DFT results

Task: estimate the transition-state theory on rev-vdW-DF2//r²SCAN+rVV10 (no better than guessing on published processes) result for the initial uptake of HfCl4 after the inhibitor bis(dimethylamino)dimethylsilane (100 Pa; a full layer wherever it stays) on bare Cu(111) versus hydroxylated monoclinic ZrO2(-111), with 4.5 bridging OH per nm² (precursor at 10 Pa) (remark: this method missed its lab check on sticking probabilities; first steps on ideal surfaces, not a film's selectivity; the limits are for a further step that takes 1 s or no time; this approach missed its lab check on selectivity; uptake on ZrO2 is rough).
Answer: lower limit of log_10[R_uptake(Cu(111))/R_uptake(ZrO2)] at 150 °C 26.5 and upper limit of log10(R_Cu(111)/R_ZrO2) for uptake at 150 °C 35.3